DFT results

With HSE06+TS (on r²SCAN+D3's structures), we obtain for N$_{3}$S$_{3}$Cl$_{3}$ (P2$_{1}$/m, no. 11) (scheme: MBD, parts: molecules) a lattice energy in HSE06+TS of 65.2 kJ/mol.